DFT results

When the (11-20) surface of La3GeS2 [P-3m1] (8.5 Å film) is calculated with r²SCAN+SOC, the density of states within about 0.2 eV of the Fermi energy is 0.467 states/eV per atom.
We ran PET-OMat-S (machine-learned potential) on orthorhombic NbPtSi [Pnma] and found that its enthalpy of formation is -0.8 eV/atom.
When the cubic ScPtAgIn(110) surface [F-43m] (7.0 Å slab) is calculated with DFT-HSE06 (remark: doubtful), the density of states within about 0.2 eV of the Fermi energy is 0.367 states/eV per atom.
We ran DFT-PBEsol on Cl substituting for Se (next to 4 Zn) in MgZn2SSe2 [Imm2] (1 in 10) and found that its energy of substitution is 1.2 eV.
We ran DFT-HSE06 on the (10-11) surface of Ti2N [P-31m] (12.9 Å film) and found that its computed band gap Eg is 0.0 eV.
We ran AM05 on an Ag_Rh center in orthorhombic Ca2RhPdSn4 [Amm2] (1 out of 4) and found that its density of states within about 0.4 eV of the Fermi energy is 0.376 states/eV per atom.
We ran DFT-PBEsol on a Va_S^0 center (next to 2 Hf and 1 Sn) in monoclinic SnHf2MoS8 [C2/m] (24-site supercell, all Δμ = 0 relative to the elemental phases) and found that its E_f is 1.9 eV.
We ran DFT-PBEsol on the (110) surface of TiPdZn2 [F-43m] (4.3 Å film) (remark: doubtful) and found that its density of states within about 0.2 eV of the Fermi energy is 0.979 states/eV per atom.